MoAgNi2 in I-4m2, on the lattice of MoRuNi2 by PBEsol => magnetization M 0.00 μ_B/atom
Sc<sub>2</sub>H<sub>2</sub>O<sub>2</sub>SeS in Pm by r2SCAN => theoretical direct band gap 2.130 eV